DFT results

* Pb-doped β-Ga2O3 (C2/m, 1.67% of Ga sites substituted, 6.3×10²⁰ cm⁻³), neutral dopants periodically arranged on Cs sites with 6-fold oxygen coordination, undoped lattice constants from r2SCAN, SOC omitted: TASK on r²SCAN geometries (remark: not checked against measurements; another form is close in energy, and other methods may prefer it) calculated centroid of the majority-spin Pb s-derived in-gap level, measured from the valence band maximum 2.38 eV, calculated majority-spin Pb s in-gap band minimum relative to the VBM 2.33 eV, calculated upper edge of the majority-spin Pb s in-gap level relative to the VBM 2.40 eV, filling of the majority-spin lead s level in the gap 100 %, fraction of the majority-spin Pb s in-gap state localized on Pb 39 %
* Pb-doped InP (F-43m, 3.1×10²⁰ cm⁻³, 1.56% of In sites substituted), regular array of uncharged dopant atoms, r2SCAN+rVV10-optimized cell of the undoped host, spin-orbit effects omitted: TASK on r²SCAN geometries (remark: not checked against measurements) calculated centroid of the majority-spin Pb s-derived in-gap level, measured from the valence band maximum 1.17 eV, calculated majority-spin Pb s in-gap band minimum relative to the VBM 0.93 eV, calculated upper edge of the majority-spin Pb s in-gap level relative to the VBM 1.22 eV, filling of the majority-spin lead s level in the gap 98 %, fraction of the majority-spin Pb s in-gap state localized on Pb 28 %